DFT results

Zn6S3Se2Te (space group P3m1), neutral Se vacancy (site 2 of 2), 36-atom cell, from the pure elements by r2SCAN meta-GGA -> formation energy 3.97 eV
BaCuBiTe3 (space group P-1), neutral Cu vacancy, 36-atom cell, from the pure elements by AM05 (remark: doubtful: it includes the strain energy of another functional's geometry) -> formation energy 0.22 eV
SrIr6SiAs3 (space group P-6m2), neutral As vacancy, 33-atom cell, from the pure elements by HSE06 hybrid DFT (remark: doubtful: it includes the strain energy of another functional's geometry) -> formation energy 2.80 eV
ordered MoS0.5Te1.5 (space group #187), neutral S on the Mo site (site 2 of 3), pure-element reservoirs, 36-atom supercell by r2SCAN+rVV10 -> formation energy 3.91 eV
Sr2Rh3CuGa4 (space group #115), neutral Ga on the Rh site (5-fold site), pure-element reservoirs, 30-atom supercell by SevenNet-0 (machine-learned potential) -> formation energy 0.51 eV
FeCuO3 (space group R-3), neutral Fe interstitial, 40-atom cell, from the pure elements by r2SCAN meta-GGA (remark: not the ground state) -> formation energy 0.12 eV
Mg2NiAg (space group P4/mmm), neutral Ni vacancy, 32-atom cell, from the pure elements by r2SCAN meta-GGA -> formation energy 0.40 eV
WPdNi6 (space group #123), neutral vacant W site, pure-element reservoirs, 32-atom supercell by r2SCAN meta-GGA (remark: doubtful: the reference from which the result counts may be unsound) -> formation energy 2.13 eV
In3NPSb (space group #8), neutral P on the N site (site 2 of 2), pure-element reservoirs, 36-atom supercell by DFT (PBEsol) -> formation energy -1.07 eV
CaLaPd5As2 (space group #123), neutral As interstitial, pure-element reservoirs, 36-atom supercell by DFT (PBEsol) -> formation energy 1.92 eV
RbAgBr3 (space group #87), neutral vacant Br site (4-fold site), pure-element reservoirs, 30-atom supercell by HSE06 hybrid DFT (remark: doubtful: it includes the strain energy of another functional's geometry) -> formation energy 0.31 eV
HfZn8 (space group #139), neutral C at an interstitial site, 27-atom host supercell, Hf-rich regime by SevenNet-l3i5 (machine-learned potential) -> formation energy 1.49 eV